DFT results

We ran r²SCAN on Mn5Ga2Al (I4/mmm) and found that its formation enthalpy is -0.20 eV atom⁻¹.
We ran r²SCAN on Gd₂O₃ (No. 167) and found that its formation enthalpy is -3.67 eV atom⁻¹. Experimentally, Gd2O3 (Ia-3) has a formation enthalpy of -1826.9 kJ/mol, or -3.7869 eV/atom (298.15 K).
We ran r2SCAN+rVV10 on LiPtTe₂ (No. 164) and found that its formation enthalpy is -0.54 eV atom⁻¹.
We ran r²SCAN on TiNi₆Be₂Ga₃ (No. 99) and found that its formation enthalpy is -0.40 eV atom⁻¹.
When SrCaAlSi₂ (No. 62) is calculated with PBEsol, the formation enthalpy is -0.39 eV atom⁻¹.
When ZrSnN2 (R-3m) is calculated with HSE06, the formation enthalpy is -0.54 eV atom⁻¹.
When Bi₂O₅ (No. 15) is calculated with r2SCAN+rVV10, the formation enthalpy is -0.80 eV atom⁻¹.
When SrCu2SiTe4 (I-42m) is calculated with r2SCAN+rVV10, the formation enthalpy is -0.48 eV atom⁻¹.